Computed values

PET-OMat-S (machine-learned potential) gives tetragonal yttrium disilicide (+3.6% biaxial strain in (001), no Poisson relaxation) a strain energy of 25.27 meV/atom and a mean in-plane stress (negative in compression) of 5.319 GPa.

r2SCAN predicts that W5Te8 in C2/m (on the lattice of Cr5Te8) has a calculated VBM–CBM gap of 0.00 eV.